crystal	symmetry	functional	remark	formation energy [eV/atom]
Ag3Cu2NiSn2	No. 25	PET-OMat-S (machine-learned potential)	-	0.0
BaSrHfNbO6	No. 216	DFT-PBE	doubtful: it includes the strain energy of another functional's geometry	-3.0
ZrGe	No. 63	PET-OMat-S (machine-learned potential)	-	-0.6
Al3BSb2As2	No. 25	SCAN	-	-0.1
HfTiW2Si4	No. 6	DFT-PBEsol	-	-0.5
TiCoCu	No. 74	r2SCAN+rVV10	doubtful: it includes the strain energy of another functional's geometry	-0.1
RuAl2B6	No. 166	DFT (LDA)	doubtful: it includes the strain energy of another functional's geometry	-0.1
CdSnO2	P4mm	rev-vdW-DF2	-	-1.1
Si2GeSb4	No. 11	r2SCAN+D3(BJ)	doubtful: it includes the strain energy of another functional's geometry	0.4
La2TiFeO6	No. 123	DFT-PBE	-	-2.8
RbH8AlN4	P4/n	DFT-PBEsol	-	-0.6
Pt2Ir2GeSi3	No. 6	MACE-MPA-0 (machine-learned potential)	-	-0.6